Simulation summary

With PET-MAD-S 1.6 (machine-learned potential), we obtain for ordered Hf0.5Zr0.5MoN2 in P2/m a heat of formation of -1.1 eV atom⁻¹.

With PBEsol, we obtain for Ba2SrS3 in P-3m1 a heat of formation of -2.2 eV atom⁻¹.

Calculations on HfSe2 (hafnium diselenide) in R-3m with sX-LDA yield a calculated band gap of 0.7 eV. Experiment gives HfSe2 (CdI2 type, P-3m1) a band gap of 1.13 eV (indirect, optical absorption).

With HSE06+D3(BJ), we obtain for ordered In0.5Ga0.5At3 in C2 a heat of formation of -0.6 eV atom⁻¹.